When As substituting for Si in BaAu3Si [P21/m] (1 in 6) is calculated with DFT-HSE06, the ΔE$_{sub}$ is 0.09 eV.

We ran r²SCAN+D4 on Bi substituting for S in LaCu3S3 [R-3] (1 in 12) (remark: doubtful: it includes the strain energy of another functional's geometry) and found that its ΔE$_{sub}$ is 3.37 eV.

We ran DFT-PBEsol on Mg$_\text{Na}$ in hexagonal Au$_{3}$LiNa$_{2}$ [#194] (1 out of 12) and found that its ΔE$_{sub}$ is -0.13 eV.

When Al$_\text{B}$ (site 3 of 3) in monoclinic Ti$_{2}$B$_{3}$ [#15] (1 out of 30) is calculated with DFT-r2SCAN, the ΔE$_{sub}$ is 3.31 eV.

We ran DFT-HSE06 on Al substituting for Ge (9-fold site) in Ca5Ge3 [I4/mcm] (1 in 12) (remark: doubtful: it includes the strain energy of another functional's geometry) and found that its ΔE$_{sub}$ is 1.63 eV.

When S$_\text{Sb}$ (site 2 of 2) in triclinic Zn$_{3}$Sb$_{2}$ [#2] (1 out of 12) is calculated with DFT-r2SCAN, the ΔE$_{sub}$ is -0.38 eV.

We ran DFT-r2SCAN on Hg$_\text{Al}$ (site 1 of 2) in tetragonal Al$_{3}$InP$_{4}$ [#115] (1 out of 12) and found that its ΔE$_{sub}$ is 2.64 eV.

When Ge$_\text{Sb}$ (site 5 of 7) in monoclinic Al$_{3}$In$_{4}$Sb$_{7}$ [#8] (1 out of 21) is calculated with DFT-r2SCAN (remark: doubtful), the ΔE$_{sub}$ is 0.83 eV.

When B$_\text{C}$ in orthorhombic Si$_{3}$CGe$_{2}$ [#20] (1 out of 4) is calculated with DFT-PBEsol, the ΔE$_{sub}$ is -0.04 eV.

When Mn$_\text{Ti}$ (site 1 of 2) in monoclinic Ti$_{2}$La$_{2}$SiO$_{9}$ [#12] (1 out of 4) is calculated with DFT-PBEsol, the ΔE$_{sub}$ is 3.96 eV.

When C$_\text{B}$ (site 3 of 3) in tetragonal GdB$_{4}$ [#127] (1 out of 32) is calculated with DFT-r2SCAN, the ΔE$_{sub}$ is 1.44 eV.

We ran BEEF-vdW on In$_\text{Cu}$ in tetragonal CuBi$_{2}$O$_{4}$ [#139] (1 out of 5) (remark: doubtful: it includes the strain energy of another functional's geometry) and found that its ΔE$_{sub}$ is -1.06 eV.